[PET-MAD-S 1.6 (machine-learned potential)] Pd3Al (space group Fm-3m, No. 225): energy relative to the Pm-3m structure = 43.92 meV/atom
[B1WC] Li3N (space group Cmcm, No. 63) (remark: doubtful: it includes the strain energy of another functional's geometry): energy relative to the Pm-3m structure = -20.14 meV/atom
[r²SCAN] Ni3Fe (space group Pmmm): energy relative to the Pm-3m structure = 57.69 meV/atom, Poisson's ratio (Hill average) = 0.302, longitudinal speed of sound in a polycrystal = 6.138 km/s, transverse speed of sound in a polycrystal = 3.271 km/s, elastic Debye temperature = 491.4 K; vs measured: Ni3Fe (phase not stated): Debye temperature = 400 K (calorimetric, approximate value, specific heat)
[rSCAN] Ni3Al (space group Cmmm, No. 65) (remark: doubtful: it includes the strain energy of another functional's geometry): energy relative to the Pm-3m structure = 85.66 meV/atom
[DFT-LDA] PuS (space group P63/mmc, No. 194), initial structure: wurtzite (remark: doubtful: it includes the strain energy of another functional's geometry): energy relative to the Pm-3m structure = 93.07 meV/atom
[AM05] PbHfS3 (space group Pnma, No. 62) (remark: doubtful: it includes the strain energy of another functional's geometry): energy relative to the Pm-3m structure = -208.5 meV/atom
[RPA@PBEsol] VPt3 (space group Pmmn) (remark: doubtful: it includes the strain energy of another functional's geometry): energy relative to the Pm-3m structure = -20.49 meV/atom
[BEEF-vdW] Sc3GaO (space group C2/c, No. 15) (remark: doubtful: it includes the strain energy of another functional's geometry): energy relative to the Pm-3m structure = 91.89 meV/atom
[r²SCAN] CsPbBr3 (space group Amm2, No. 38) (remark: doubtful: it includes the strain energy of another functional's geometry): energy relative to the Pm-3m structure = -7.40 meV/atom
[SCAN+rVV10] LaSb (space group F-43m, No. 216): energy relative to the Pm-3m structure = 311.1 meV/atom
[PET-OMAD-S (machine-learned potential)] simple cubic Si, initial structure: R-3m (remark: doubtful: it includes the strain energy of another functional's geometry): energy relative to the Pm-3m structure = -1.02 meV/atom
[DFT-LDA] cubic perovskite SmNiO3, initial structure: P4/mmm (remark: doubtful: it includes the strain energy of another functional's geometry): energy relative to the Pm-3m structure = 0.03 meV/atom